Task: estimate the r²SCAN result for the N_O-F_O complex in o-HfO2 (space group Pca2_1) (q = +2, 3-coordinate O site, point group C1).
Answer: N–O bond length at the defect 1.563 Å, mean F–Hf distance (defect F to 2 Hf neighbours) 2.193 Å and net integrated spin magnetization 0 μ_B

Q: What does r2SCAN+rVV10 give for the band of the Si-N stretch of NH2 bonded to Si (mixed with the motion of the slab's own bonds; 3 modes per cell) at the reacting site before the step N-H* + MoO2Cl2 → N-MoO2Cl* + HCl on (NH2 + H)/Si(100)-(2×1) with one pair on every dimer and all pairs oriented alike along the row (1.2 nm² per periodic cell)?
A: The harmonic band position averaged over modes with intensities as weights is 814 cm-1 and the harmonic wavenumber ν̃ of the deuterated analogue (D instead of H) is 772 cm-1.

Q: What does RPBE give for one adsorbed Al atom at an A-type step (square microfacet) of Al(111) with an alternating Al–Si step edge (remark: the adatom is metastable, as it's lower once it enters or rearranges the surface; the added element's arrangement is assumed)?
A: The ΔE(terrace → step foot) is -0.511 eV.

Task: estimate the scalar-relativistic Hartree-Fock result for a neutral Cl atom interacting with a neutral Ba atom in vacuum (lowest state found, classical two-body scattering using the repulsive portion of V(R), COM collision energy) (remark: not checked against measurements).
Answer: momentum transfer cross-section σ_mt at a collision energy of 100 eV 5.08 Å², momentum transfer cross-section σ_mt at a collision energy of 300 eV 2.96 Å², momentum transfer cross-section σ_mt at a collision energy of 1000 eV 1.42 Å² and momentum transfer cross-section σ_mt at a collision energy of 3000 eV 0.684 Å²

Task: estimate the optB88-vdW//r2SCAN+rVV10 result for the reaction [C2H2N3]* + HfCl4 → Cl* + [C2H2N3]HfCl3 at a full inhibitor layer of 1,2,4-triazole (bound by triazole + OH* → C2H2N3* + H2O; 3.4 per nm²) on OH-terminated amorphous SiO2 (4.1 OH nm⁻²) (in-plane cell area 1.45 nm²) (remark: not checked against measurements; one patch of a glass that a learned potential made; the slab has a lower form).
Answer: reaction energy with the products still adsorbed, referenced to the separated reactants -0.76 eV and ΔE_rxn (separated reactants → separated products) 0.34 eV

Q: What does harmonic transition-state theory on rev-vdW-DF2 give for the reaction MoO(PhEt)* → Mo(PhEt)* + O* on Mo(110) (PhEt: ethylbenzene) (remark: this method missed its lab check on barriers; the saddle has no imaginary mode on a rigid slab)?
A: The log10 of the rate constant of the forward reaction in s⁻¹ at 200 °C is 4.4, the log10 of the rate constant of the forward reaction in s⁻¹ at 300 °C is 5.9, the log10 of the rate constant of the forward reaction in s⁻¹ at 400 °C is 6.9 and the log10 k_b (s⁻¹ per site, unit coverages) at 300 °C is 4.6.

Q: What does r2SCAN+rVV10 give for P21/c ZrO2 with 6.25% of the cations replaced by Ce (zero pressure, one Zr30Ce2O64 SQS)?
A: The average clamped static dielectric constant is 20.7, the lowest principal static dielectric constant at constant strain is 17.1, the intermediate principal static κ at fixed strain is 21.6 and the largest principal static dielectric constant at fixed strain is 23.3.

Q: What does B3LYP-D4/C-PCM give for the first intermediate in the aqueous cleavage of the Ge-Ge bond of Ge(OH)3-GeH3 (a cluster model of germanium) by HF2⁻ (3 further explicit waters, etchant at 1 mol/L, associative path; at this point: adduct)?
A: The internuclear distance of the scissile Ge–Ge bond to the leaving group is 2.434 Å, the internuclear separation R(Ge–F) of the new bond is 1.957 Å and the angle θ between the newly formed bond and the bond to the leaving group (LG) is 89 °.

Q: What does LC-ωPBE-D3(BJ)/SMD//B3LYP-D4 give for the aqueous cleavage of the Si-N bond of Si(NHSiH3)2(OH)-NHSiH3 (a cluster model of silicon nitride) by water (helped by NH4⁺) (3 additional explicit water molecules, 1 M etchant, associative mechanism) (remark: this method missed its lab check; in ωB97M-V/SMD it lies below a neighboring minimum, so is no barrier from that side)?
A: The Gibbs energy at 25 °C of the second transition state, where the silicon–nitrogen bond breaks, referenced to infinitely separated reactants is 40.7 kJ mol⁻¹.

Task: estimate the optB88-vdW//rev-vdW-DF2 result for adsorbed CH2 on the Al-terminated γ-TiAl(110) surface (remark: the same calculation in rev-vdW-DF2 missed its lab check).
Answer: formation energy with CH4(g) and H2(g) as reference states 0.51 eV

Task: estimate the HSE06 on r2SCAN geometries result for an O atom (bonded to 1 In and 2 Ga; 3.45 Å from the defect) at interstitial H (charge +1; as a hydroxyl; nearest metals Zn at 2.6 Å, In at 2.6 Å, In at 2.7 Å, Ga at 3.4 Å and Ga at 3.4 Å) in amorphous InGaZnO4 cooled from the melt at 270 K/ps (remark: such values missed their lab check; a learned potential made the glass).
Answer: ¹⁷O QCC (C_Q) 5.17 MHz

Q: What does r2SCAN+rVV10//rev-vdW-DF2 give for the surface step CHNH2(ads) → CNH2(ads) + H(ads) on CsCl-structured RuSi(110) with mixed Ru/Si termination (remark: the same calculation in rev-vdW-DF2 missed its lab check)?
A: The E_TS − E_IS, with the adsorbed reactant as initial state is 0.37 eV.

Q: What does PBEsol ΔSCF on r2SCAN+rVV10 geometries give for a C atom (in C13H17HfO; bonded to 3 H and C; one of 2 alike) of the adsorbed product of the step N-H* + Hf(MeCp)2Me(OMe) → N-Hf(MeCp)2(OMe)* + CH4 on β-Si3N4(0001) surface with 6.0 NH2 and 6.0 NH groups per nm² (0.67 nm⁻² coverage) (remark: not checked against measurements; the product may have lower forms)?
A: The core-level C 1s binding-energy shift (relative to C bonded to 3 H and C in gaseous Hf(MeCp)2Me(OMe)) is -0.75 eV.

Q: What does r²SCAN give for an O atom (bonded to 3 In and 1 Zn; 2.99 Å from the defect) at an O vacancy holding one H (charge -1; as H on metal; the missing O was bonded to 3 In; nearest metals In at 1.5 Å, In at 2.1 Å, In at 2.4 Å, Zn at 2.4 Å and In at 3.6 Å) in non-crystalline In-Zn oxide of metal composition In:Zn = 2:1 (remark: not checked against measurements; a learned potential made the glass; it may ionize in a larger cell; metals trap two of the electrons, and in HSE06 such forms are almost never as stable as charge +1; includes a lasting rearrangement of the glass; without the cell's charged background, about 0.2 eV higher per unit of positive charge; with the core hole its sign may differ)?
A: The O 1s binding energy shift without final-state effects, relative to the O average in the defect-free film is 0.18 eV and the initial-state chemical shift of the O 1s XPS binding energy from the same atom's defect-free value is -0.06 eV.

Task: estimate the a collision-limit estimate on r2SCAN-D4//PBE0-D3(BJ) result for the gas-phase reaction TaMeF4 → TaF4 + Me (remark: not checked against measurements).
Answer: log10 of an upper bound on the high-pressure rate constant in s⁻¹ at 200 °C -12.6, log10 of an upper bound on the high-pressure rate constant in s⁻¹ at 300 °C -7.2 and log10 of an upper bound on the high-pressure rate constant in s⁻¹ at 400 °C -3.4

Q: What does PBEsol on rescaled r2SCAN geometries give for a free-standing (111) slab, 1.78 nm thick, of Ir (space group Fm-3m) (8 ML thick)?
A: The density of states at the Fermi level is 0.973 states/(eV atom).

Task: estimate the one-shot HSE06 on r2SCAN+rVV10 orbitals and geometries result for a free-standing (101) film of 6 cation layers cut from tetragonal (P42/nmc) ZrO2 (indexed on a 3.6 × 3.6 × 5.2 Å cell, bare, doped with 1 Sr for Zr and 1 O vacancy per 45 Å² cell, dopants in the second cation layer) (remark: not checked against measurements; the k-mesh can miss a band edge).
Answer: ionisation potential of the dopant-side surface 7.03 eV, ionization energy at the surface far from the dopants 7.89 eV, depth of the conduction band minimum below the vacuum level of the face near the dopants 1.54 eV, electron affinity of the far surface 2.39 eV and computed band gap (counting any surface states) 5.49 eV

Q: What does HISS + transition-state theory with a kT/h prefactor give for an O vacancy near the interface of amorphous SiO2 on amorphous InGaZnO4 (3.1 Å into the amorphous InGaZnO4 from interface 2, total charge +2, reaction: H in the O vacancy + H on a nearby anion → the vacancy + H2) (remark: one path at one site in one model; the H2 is bound to the site; the reactants have a lower arrangement; not checked against measurements)?
A: The log10 of the zero-point-energy-corrected forward reaction frequency in Hz (s⁻¹) at 125 °C is -1.0 and the log10 of the zero-point-energy-corrected forward reaction frequency in Hz (s⁻¹) at 400 °C is 4.9.

Q: What does r2SCAN+rVV10//rev-vdW-DF2 give for the reaction AlH(N(CH3)3)* → Al(N(CH3)3)* + H* on Ru(0001) (remark: the same calculation in rev-vdW-DF2 missed its lab check)?
A: The E_TS − E_IS, with the adsorbed reactant as initial state is 0.09 eV.

Task: estimate the LAK ΔSCF on r2SCAN geometries result for an In atom (with a share of the trapped electrons; neighbours O at 2.12, 2.17, 2.23 and 2.30 Å; nearest metal In at 3.02 Å; 2.59 Å from the defect) at interstitial H (charge -1; as a hydroxyl; nearest metals In at 2.6 Å, In at 2.7 Å, In at 2.7 Å, In at 2.8 Å and In at 2.9 Å) in amorphous In2O3 (remark: not checked against measurements; a learned potential made the glass; it may ionize in a larger cell; metals trap two of the electrons, and in HSE06 such forms are almost never as stable as charge +1; without the cell's charged background, about 0.2 eV higher per unit of positive charge).
Answer: In 3d core-level binding energy shift relative to the In average in the defect-free film -0.51 eV

Q: What does HSE06 ΔSCF give for an As atom (bonded to 1 H at 1.55 Å and 2 Ga at 2.47 to 2.52 Å; 0.7 Å into the GaAs from the interface) in a stack of Al2O3 on As-terminated GaAs(001) (remark: atoms' shifts narrowly missed their lab check; one small model of the interface)?
A: The As 3d binding energy shift relative to the average inside the GaAs layer is 0.25 eV.

Q: What does ωB97M-V//ωB97X-D3(BJ) give for the ionizing collision of an electron with a free NFBr molecule producing NF + Br⁺ + 2e (remark: not checked against measurements)?
A: The 0 K thermochemical threshold energy is 13.12 eV.

Q: What does rev-vdW-DF2 give for O loss from cyclo[C(O)CCHCH2CCHCHCH2]* to the surface, giving cyclo[CCCH2CHCHCCH2CH]* + O*, on Rh(211)?
A: The oxygen-carbon distance in the activated complex (bond being broken) is 1.91 Å, the absolute value of the transition-state imaginary frequency, frozen slab is 445 cm-1, the q_Bader(ads) at the TS is -1.07 e and the zero-point energy correction to the forward activation energy is -0.10 eV.

Q: What does LAK on r2SCAN geometries give for a Zn atom (bonded to 4 O; 2.83 Å from the defect) at an O vacancy (charge +2; the missing O was bonded to 1 In, 1 Ga and 2 Zn; nearest metals In at 2.4 Å, Zn at 2.5 Å, Zn at 2.8 Å, Ga at 3.0 Å and Ga at 3.3 Å) in In-Ga-Zn oxide (amorphous, 1:3:2 metal atomic ratio) (remark: such values missed their lab check; a learned potential made the glass)?
A: The ⁶⁷Zn NQCC (C_Q) is 26.0 MHz.

Task: estimate the ωB97M-V//r2SCAN+rVV10 result for the reaction NH3(g) + CH3* → NH2* + CH4(g) (exchange with a surface group; the molecule's H atom bonds to the surface group's C atom, and the rest of the molecule stays on the surface) at a surface Ga atom on otherwise hydrogen-terminated GaN(0001) surface with one substitutional scandium atom on the nearest same-sublattice top-layer site not bonded to the reaction site (three-quarters of the surface atoms H-terminated, an adjacent Ga among them, A = 1.05 nm² per cell) (remark: not checked against measurements; includes a rearrangement after desorption; the surface rearranged as it relaxed).
Answer: energy cost of desorbing the gaseous product from the surface -0.09 eV

Q: What does ωB97M-V//PBE0-D3(BJ) give for the gas-phase reaction CH3CH2CH2N(CH3)CH3 → CH3N(CH2)CH3 + C2H5 (remark: not checked against measurements)?
A: The enthalpy of reaction at 298 K is 331.0 kJ mol⁻¹.

Task: estimate the LAK on r2SCAN geometries result for an In atom (neighbours O at 2.03, 2.24, 2.25 and 2.28 Å; H at 1.74 Å; nearest metal Zn at 2.99 Å; 1.74 Å from the defect) at interstitial H (charge -1; as H on metal; nearest metals In at 1.7 Å, Zn at 2.4 Å, Zn at 2.4 Å, Zn at 2.5 Å and In at 2.8 Å) in In-Ga-Zn oxide (amorphous, 3:1:2 metal atomic ratio) (remark: such values missed their lab check, which had only other elements; a learned potential made the glass; usually not the lowest form at this charge).
Answer: ¹¹⁵In NQCC (C_Q) -417 MHz and electric field gradient asymmetry parameter 0.35

Task: estimate the RPBE result for W_Ru at the Σ5 (310)[001] STGB of CsCl-type RuAl (solute concentration at the boundary of 1 atom/0.84 nm²) (remark: not checked against measurements).
Answer: change in Griffith work of interfacial separation per solute atom (Rice-Wang, negative if embrittling), solute at the energetically preferred site on either fracture surface -0.08 eV

Q: What does rev-vdW-DF2 give for the band of the symmetric Hf-Cl stretch of Cl bonded to Hf (one mode per cell) at the reacting site after the step C-H* + HfCl4 → C-HfCl3* + HCl on diamond(111) with each topmost C atom bonded to one H atom (0.9 nm² per periodic cell) (remark: not checked against measurements; the product may have lower forms; less sure, as it couples to atoms that were held)?
A: The infrared band strength per cell for out-of-plane polarisation is 16 km/mol.

Task: estimate the G0W0 from r2SCAN + r2SCAN relaxation energies result for Sn_C in 4H-SiC (at the 2b Wyckoff position with 4 Si nearest neighbours, average distance 1.88 Å) (remark: the host's gap may be too narrow; not converged with the cell's size; not checked against measurements).
Answer: ε(+/2+) − E_v 0.50 eV and ε(0/+) − E_v 1.01 eV

Q: What does ωB97X-D3(BJ) give for the reactant complex of the gas-phase protolysis WCl6 + N2H4 → W(NH2NH)Cl5 + HCl (singlet)?
A: The W-Cl internuclear distance for the bond broken in going from reactants to products is 2.41 Å, the W-Cl Mayer bond order (bond broken by the reaction) is 0.94, the H-N internuclear distance for the bond broken in going from reactants to products is 1.02 Å, the H-N Mayer bond order (bond broken by the reaction) is 0.93, the W–N distance (bond formed in the reaction) is 2.31 Å and the Mayer bond index of the W-N bond that the reaction creates is 0.61.

Q: What does r2SCAN ΔSCF on r2SCAN+rVV10 geometries give for a surface O atom (bonded to H and 2 Al, and to Ru of the adsorbate; donating 2 H bonds to O; level with the adsorbate-free surface's top heavy atom; one of 2 alike) beside the adsorbed product of the step O-H* + RuCp2 → O-Ru(C5H5)* + CpH on hydroxylated α-Al2O3(0001) (15.3 bridging OH/nm²) (0.73 nm⁻² coverage) (remark: its lab check passed, but had no case like this; the product may have lower forms)?
A: The O 1s core-level binding energy (CLBE, from the surface's pre-adsorption vacuum level, aligned to one measured peak) is 535.62 eV, the O 1s CLS relative to the substrate component is 1.38 eV, the initial-state contribution to the O 1s core-level shift relative to the substrate peak is 1.05 eV and the O 1s XPS shift due to final-state effects, measured from the substrate's own peak is 0.33 eV.